At the RPBE level, RuAl(110) / cubic 3C-SiC(111) (Si-terminated) coincidence interface containing interstitial H (1 solute per 1.64 nm², 13:20 surface unit cell match, twist angle 16.1°, SiC strain 0.8% and -1.3%) (remark: the same calculation in r2SCAN missed its lab check; an idealized interface, with no sites tried inside the SiC; includes a transfer of charge that parted faces wouldn't have) shows a Δ(2γ_int) per solute atom in the Rice-Wang model, solute on the SiC fracture surface (negative = embrittling) of -1.22 eV. According to r2SCAN, interstitial hydrogen at the coincidence interface joining Si-terminated CoSi2(111) and Ta-terminated WC-type TaN(0001) (1 solute per 0.86 nm², 7:12 surface unit cell match, twist angle 10.9°, TaN strain -2.2% and -2.2%) (remark: this method missed its lab check; an idealized interface, with no sites tried inside the TaN; the conductor would break within itself first) has a Δ(2γ_int) per solute atom in the Rice-Wang model, solute on the TaN fracture surface (negative = embrittling) of -1.08 eV and a solute-induced change in the work of separation per unit area, with the solute left on the TaN fracture surface of -0.20 J/m².